r2SCAN+rVV10 run on bare wz-ZnO(10-10) surface, reaction Sn(NMe2)4 → Sn(NMe2)3* + NMe2* (dissociative adsorption), 1.34 nm² surface cell (remark: charge probably enters the slab's conduction band, so it's sensitive to the k-mesh and method) finished: d_Sn-O (new bond, final state) = 2.14 angstrom, d_N-Zn (new bond, final state) = 1.91 angstrom